TaAlCo4 (space group F-43m) by GGA-PBEsol -> density of states within about 0.2 eV of the Fermi level 1.239 states/eV per atom, shear modulus (Hill average) 104.0 GPa, Young's modulus (Hill average) 273.9 GPa, elastic constant C11 364.3 GPa, elastic constant C12 191.8 GPa, elastic constant C44 117.8 GPa
Nb2PtNi (space group I4/mmm) by r2SCAN+rVV10 -> resistivity times mean free path, ρλ (in the basal plane) 7.465 10⁻¹⁶ Ω m², resistivity times mean free path, ρλ (along c) 7.968 10⁻¹⁶ Ω m²